DFT results

We ran HSE06 on MgAlGaHfO6 [R3] and found that its mixing energy relative to MgGa₂HfO₆ and MgAl₂HfO₆ in the R3 structure is 4.592 meV atom⁻¹.